Simulation summary

formula	system	method	remark	energy relative to 0.75 rock-salt SrO + 0.25 rock-salt BaO [meV per formula unit]
(111) rs-SrO/rs-BaO SL	3 and 1 cation planes in turn, stress-free	HSE06 on r2SCAN+rVV10 geometries	not checked against measurements	34.8